DFT results

| crystal | system | functional | remark | result |
|---|---|---|---|---|
| GeSe glass | reaction Ge-Ge + CH3OH → Ge-OCH3 + H-Ge of one molecule with one Ge-Ge bond, at a 2.52 Å bond chosen for low transition-state and product energies, attacked Ge: 3 Se + 1 Ge, leaving Ge: 2 Se + 2 Ge at 96°, 102° and 140° to the bond | r²SCAN+rVV10 | a learned potential made the glass | zero-point correction to the energy of the molecule beside the bond before it reacts (relative to the free gas and the empty glass) 0.05 eV; zero-point correction to the reaction energy (from the free gas and the empty glass) -0.04 eV |
| amorphous InGaZnO4 | reaction Zn-O + NH3 → Zn-NH2 + H-O of one molecule with one Zn-O bond, at one 1.97 Å bond picked as typical, with the attacked Zn bonded to 5 O, and the leaving O to 1 Zn and 3 In at angles of 92°, 115° and 139° to the bond | r²SCAN+rVV10 | a learned potential made the glass; other bonds change too | zero-point correction to the energy of the molecule beside the bond before it reacts (relative to the free gas and the empty glass) 0.15 eV |
| phosphosilicate glass with one P to eight Si (modelled as Si32P4O74) | reaction Si-O + CH3OH → Si-OCH3 + H-O of one molecule with one Si-O bond, at one 1.62 Å bond picked as typical, with the attacked Si bonded to 4 O, and the leaving O to 2 Si at an angle of 131° to the bond | r²SCAN+rVV10 | the glass is a bond-switching model | zero-point correction to the energy of the molecule beside the bond before it reacts (relative to the free gas and the empty glass) 0.11 eV; zero-point correction to the transition-state energy (relative to the free gas and the empty glass) 0.01 eV; zero-point correction to the reaction energy (from the free gas and the empty glass) 0.10 eV |
| Na2Si2O5 glass | reaction Na-O + NH3 → Na-NH2 + H-O of one molecule with one Na-O bond, single typical site, bond length 2.28 Å, first shell of target Na: 5 O, of leaving O: 1 Si and 3 Na, angles to the bond at O: 86°, 99°, 134° | r²SCAN+rVV10 | a learned potential made the glass; other bonds change too; includes a lasting rearrangement of the glass | zero-point correction to the energy of the molecule beside the bond before it reacts (relative to the free gas and the empty glass) 0.12 eV; zero-point correction to the transition-state energy (relative to the free gas and the empty glass) 0.03 eV; zero-point correction to the reaction energy (from the free gas and the empty glass) 0.01 eV |
| hydrogenated amorphous silicon carbonitride (SiCN:H) with 21% H (modelled as Si46N32C26H28) | reaction Si-H + HBr → Si-Br + H2 of one molecule with one Si-H bond, at one 1.49 Å bond picked for a low transition state, with the attacked Si bonded to H at 1.49, N at 1.81, C at 1.94 and C at 2.13 Å, and the leaving H to 1 Si | r²SCAN+rVV10 | the glass is a bond-switching model; this glass's gap and easiest reactions may be those of defects | zero-point correction to the energy of the molecule beside the bond before it reacts (relative to the free gas and the empty glass) 0.05 eV; zero-point correction to the reaction energy (from the free gas and the empty glass, with the by-product removed to the gas) -0.10 eV |
| a-SiC:H with 42 at.% H (modeled as Si40C44H60) | reaction Si-C + HBr → Si-Br + H-C of one molecule with one Si-C bond, site: one bond selected for low TS energy, length: 1.9 Å, attacked Si neighbours: 4 C, leaving C neighbours: 4 Si, angles to the bond at C: 84°, 104°, 136° | r²SCAN+rVV10 | the glass is a bond-switching model; the molecule is no longer intact at the start | zero-point correction to the energy of the molecule beside the bond before it reacts (relative to the free gas and the empty glass) 0.08 eV |
| hydrogenated silicon-rich silicon nitride (SRN, a-SiN:H, H atomic fraction 13%) represented by Si52N56H16 | reaction Si-Si + NH3 → Si-NH2 + H-Si of one molecule with one Si-Si bond, for a typical Si–Si bond of 2.34 Å, with 3 N and 1 Si neighbors on the attacked atom and 2 N and 2 Si on the leaving atom, whose other bonds make angles of 98°, 118° and 121° with this bond | r²SCAN+rVV10 | the glass is a bond-switching model; other bonds change too | zero-point correction to the energy of the molecule beside the bond before it reacts (relative to the free gas and the empty glass) 0.14 eV; zero-point correction to the reaction energy (from the free gas and the empty glass) 0.07 eV |
| amorphous GeS2 | reaction Ge-S + H2 → Ge-H + H-S of one molecule with one Ge-S bond, at one 2.26 Å bond picked as typical, with the attacked Ge bonded to 4 S, and the leaving S to 2 Ge at an angle of 83° to the bond | r²SCAN+rVV10 | a learned potential made the glass | zero-point correction to the energy of the molecule beside the bond before it reacts (relative to the free gas and the empty glass) 0.04 eV; zero-point correction to the transition-state energy (relative to the free gas and the empty glass) 0.09 eV; zero-point correction to the reaction energy (from the free gas and the empty glass) 0.16 eV |
| BPSG with an atomic ratio B:P:Si = 3:2:14 (modeled as Si28B6P4O75) | reaction B-O + CH3OH → B-OCH3 + H-O of one molecule with one B-O bond, at a single typical bond 1.36 Å long, where the attacked boron has 3 B–O bonds and the leaving oxygen has 1 O–B and 1 O–Si bonds 124° apart | r²SCAN+rVV10 | the glass is a bond-switching model | zero-point correction to the energy of the molecule beside the bond before it reacts (relative to the free gas and the empty glass) 0.05 eV; zero-point correction to the transition-state energy (relative to the free gas and the empty glass) -0.03 eV; zero-point correction to the reaction energy (from the free gas and the empty glass) 0.06 eV |
| ZrSiO4 glass | reaction Si-O + H2 → Si-H + H-O of one molecule with one Si-O bond, one representative site: d(Si–O) = 1.67 Å, attacked Si neighbors 4 O, leaving O neighbors 1 Si + 2 Zr, ∠Si–O–X = 126°, 129° from this bond | r²SCAN+rVV10 | a learned potential made the glass | zero-point correction to the energy of the molecule beside the bond before it reacts (relative to the free gas and the empty glass) 0.16 eV; zero-point correction to the transition-state energy (relative to the free gas and the empty glass) 0.15 eV; zero-point correction to the reaction energy (from the free gas and the empty glass) 0.26 eV |
| amorphous SrTiO3 | reaction Sr-O + NH3 → Sr-NH2 + H-O of one molecule with one Sr-O bond, at one 2.5 Å bond picked as typical, with the attacked Sr bonded to 8 O, and the leaving O to 1 Ti and 3 Sr at angles of 94°, 106° and 114° to the bond | r²SCAN+rVV10 | a learned potential made the glass; other bonds change too | zero-point correction to the energy of the molecule beside the bond before it reacts (relative to the free gas and the empty glass) 0.14 eV; zero-point correction to the transition-state energy (relative to the free gas and the empty glass) 0.04 eV; zero-point correction to the reaction energy (from the free gas and the empty glass) 0.07 eV |
| WO3 glass | reaction W-O + NH3 → W-NH2 + H-O of one molecule with one W-O bond, one scissile bond of 1.94 Å selected for a low-lying transition state, with 5 O around the target W and 2 W around the leaving O, whose other bond is at 105° to it | r²SCAN+rVV10 | a learned potential made the glass; other bonds change too; its cells are open ones, with large voids; counted from a lower form of the glass | zero-point correction to the energy of the molecule beside the bond before it reacts (relative to the free gas and the empty glass) 0.14 eV; zero-point correction to the transition-state energy (relative to the free gas and the empty glass) -0.01 eV; zero-point correction to the reaction energy (from the free gas and the empty glass) 0.06 eV |